Simulation summary

ωB97X-D3(BJ) predicts that gaseous AlMe(OH)2⁻ (doublet, anion of: dihydroxo(methyl)aluminium) (remark: the ion is at best metastable) has a vibrational zero-point energy of 1.671 eV.
r2SCAN meta-GGA gives a Zn atom (bonded to 4 O; 3.51 Å from the defect) at interstitial H (charge -1; as H on metal; nearest metals In at 1.9 Å, In at 2.0 Å, Zn at 2.2 Å, Ga at 3.2 Å and Zn at 3.3 Å) in amorphous InGaZnO4 of low density (5.53 g/cm³) (remark: such values missed their lab check; a learned potential made the glass; usually not the lowest form at this charge) a ⁶⁷Zn C_Q of 14.1 MHz and a quadrupolar asymmetry parameter ηQ of 0.70.
transition-state theory on ωB97M-V//r2SCAN+rVV10 gives the reaction N-Hf(NH2)(NEtMe)2* + NH3 → N-Hf(NH2)2(NEtMe)* + HNEtMe (co-reactant's ligand exchange; following N-H* + Hf(NEtMe)4 → N-Hf(NEtMe)3* + HNEtMe and then N-Hf(NEtMe)3* + NH3 → N-Hf(NH2)(NEtMe)2* + HNEtMe; the grafted Hf is bonded to one NH and one NH2 of the surface) on β-Si3N4(0001) with 6.0 NH2 and 6.0 NH per nm² (1.50 nm² cell) (remark: r2SCAN+rVV10 missed its lab check on barriers; the products lie above the transition state) a log10 of the rate coefficient in s⁻¹ for crossing the barrier out of the adsorbed state at 300 °C of 4.6 and a log10 of the rate coefficient in s⁻¹ for crossing the barrier out of the adsorbed state at 400 °C of 5.8.
HSE06 hybrid DFT predicts that CH_Se substitutional complex in monolayer 1T-PtSe2 without substrate (remark: such values missed their lab check) has an acceptor ionization energy (0/-) of 0.75 eV, an E_CBM - E(0/-) of 1.23 eV and a vacuum-referenced (0/-1) charge transition level of -5.39 eV.